First-principles data

| formula | system | method | remark | result |
|---|---|---|---|---|
| amorphous Al2O3 with 7.2 OH sites per square nanometer on which Ru(dmbd)(CO)3 has released CO to leave adsorbed Ru(dmbd)(CO)2 | H2 adsorbed, in-plane cell area 1.11 nm², pressure of the gas 10 Pa | transition-state theory on optB88-vdW//r2SCAN+rVV10 | not checked against measurements; one patch of a glass that a learned potential made; the slab has a lower form | log10 of the fractional coverage of physisorbed or chemisorbed intact molecules in equilibrium with the gas at 250 °C, not counting reactions -6.8 |
| amorphous SiO2 after drying, with exposed, strained Si and a free OH coverage of 1.4 per nm² | MoCl5 adsorbed on a full inhibitor layer of (dimethylamino)trimethylsilane (bound by SiMe3(NMe2) → SiC3H9* + C2H6N*; 0.7 per nm²), in-plane cell area 1.45 nm², pressure of the gas 10 Pa | transition-state theory on r2SCAN+rVV10 | not checked against measurements; one patch of a glass that a learned potential made; the slab has a lower form; with estimated vibrations | log10 of the fractional coverage of physisorbed or chemisorbed intact molecules in equilibrium with the gas at 400 °C, not counting reactions -6.9 |